PBE gives ZnCd2S2Se in P3m1 an enthalpy of formation of -0.63 eV/atom.

PBE+U predicts that CdFeCoF6 in C2/c has an enthalpy of formation of -2.47 eV/atom.

PET-OMat-S (machine-learned potential) gives Ni8PtMn3 in P4/mmm an enthalpy of formation of -0.16 eV/atom.

PBE predicts that SiGe in I-4m2 has an enthalpy of formation of 0.32 eV/atom.

r²SCAN+rVV10 gives ZnSnO2 in Pmma (remark: doubtful: it includes the strain energy of another functional's geometry) an enthalpy of formation of -1.25 eV/atom.

r2SCAN gives Ir2RhTa in P4/mmm (remark: doubtful: it includes the strain energy of another functional's geometry) an enthalpy of formation of -0.72 eV/atom.

MACE-MPA-0 (machine-learned potential) predicts that CuH4BiO4 in P2/m (remark: doubtful: it includes the strain energy of another functional's geometry) has an enthalpy of formation of -0.96 eV/atom.

rSCAN gives Sn3Ge7C2 in Cm (remark: doubtful: it includes the strain energy of another functional's geometry) an enthalpy of formation of 0.47 eV/atom.

PBEsol predicts that WRbN2F in P4/mmm has an enthalpy of formation of -0.84 eV/atom.

r2SCAN predicts that Be3CaO4 in P-62c (remark: doubtful: it includes the strain energy of another functional's geometry) has an enthalpy of formation of -3.00 eV/atom.

PBE gives lucabindiite (KAs4O6Cl) an enthalpy of formation of -1.31 eV/atom.

PBE+D3(BJ) predicts that copper scandium oxide (CuScO2) in P4/mmm has an enthalpy of formation of -1.87 eV/atom.

SCAN gives NiPdSi in F-43m (remark: doubtful: it includes the strain energy of another functional's geometry) an enthalpy of formation of -0.15 eV/atom.

MACE-MPA-0 (machine-learned potential) predicts that rock-salt zinc oxide in Fm-3m (NaCl-type starting structure) has an enthalpy of formation of -1.43 eV/atom. Measurements on ZnO (zincite, P63mc) find a formation enthalpy of -348.3 kJ/mol (298 K).

r2SCAN predicts that ellisite (Tl3AsS3) has an enthalpy of formation of -0.40 eV/atom.

PBEsol predicts that Cd2BeS2Se in P3m1 has an enthalpy of formation of -0.60 eV/atom.